{"formula": "Hg3SSeTe", "sg": "Imm2", "case": "neutral selenium on the tellurium site, 30 atoms per supercell, pure elements as reference", "xc": "HSE06", "remark": "doubtful: it includes the strain energy of another functional's geometry", "formation enthalpy [eV]": -0.13}
{"formula": "Hf3Pd4", "sg": "R-3", "case": "manganese on the hafnium site, 1 of 12 replaced", "xc": "PBEsol", "remark": "doubtful", "mean density of states in a window of roughly ±0.4 eV centred on EF [states/eV per atom]": 0.639, "total spin magnetic moment of the cell [μB]": 3.71, "highest spin magnetic moment among all atomic sites [μB]": 3.733}
{"formula": "MnTiF6", "sg": "Fm-3m", "case": "neutral manganese-site vacancy, 32 atoms per supercell, pure elements as reference", "xc": "r²SCAN+rVV10", "formation enthalpy [eV]": 7.04}
{"formula": "In2Ga2BAs5", "sg": "Cm", "case": "(010) facet, 5.9 Å thick", "xc": "r2SCAN", "electron affinity (EA) [eV]": 4.78}
{"formula": "SrNi2Si", "sg": "Pmmn", "case": "neutral nickel-site vacancy, calculated in a cell of 32 atoms", "xc": "PBEsol", "mean density of states in a window of roughly ±0.4 eV centred on EF [states/eV per atom]": 0.497}
{"formula": "Y3ScO6", "sg": "R-3", "case": "Zn substituting for Sc (site 1 of 2), 1 in 4", "xc": "PBEsol", "total spin magnetic moment of the cell [μB]": 1, "highest spin magnetic moment among all atomic sites [μB]": 0.127}
{"formula": "Li8Rh4AlGa3", "sg": "P-43m", "xc": "MS-PBEl", "mean density of states in a window of roughly ±0.4 eV centred on EF [states/eV per atom]": 0.311}
{"formula": "LuAgTe2", "sg": "P-42_1m", "xc": "PBEsol", "cell volume per atom [A^3/atom]": 27.1}
{"formula": "Hf3Pt2PdZnIn2", "sg": "Amm2", "case": "(010) facet, 12.9 Å thick", "xc": "PBEsol", "WF [eV]": 4.33}
{"formula": "In6Te2SeS12", "sg": "I4/m", "xc": "LMBJ", "hole conductivity effective mass (directional harmonic mean) [mₑ]": 2.530}
{"formula": "TaWN2", "sg": "Cmc2_1", "case": "(110) facet, 8.1 Å thick", "xc": "BEEF-vdW", "remark": "doubtful: it includes the strain energy of another functional's geometry", "surface formation energy [J/m^2]": 2.15}
{"formula": "K2S2O5", "sg": "P21/m", "case": "(010) surface, 9.2 Å film", "xc": "r2SCAN", "computed E_gap [eV]": 3.53}
{"formula": "wurtzite SiC", "case": "rhenium on the silicon site, 1 of 36 replaced", "xc": "r²SCAN+D3(BJ)-ATM", "total spin magnetic moment of the cell [μB]": 1, "highest spin magnetic moment among all atomic sites [μB]": 0.522}
{"formula": "NaAgCl6", "sg": "P-1", "case": "neutral interstitial lithium, 32 atoms per supercell, pure elements as reference", "xc": "rVV10", "formation enthalpy [eV]": -3.30}
{"formula": "Ge5Si4C", "sg": "R3m", "case": "(11-20) facet, 7.6 Å thick", "xc": "HSE06", "computed smallest direct gap [eV]": 0.336}
{"formula": "Y6ZnSe5", "sg": "C2/m", "case": "neutral selenium-site vacancy (site 2 of 3), 36 atoms per supercell, pure elements as reference", "xc": "PBEsol", "formation enthalpy [eV]": 4.16}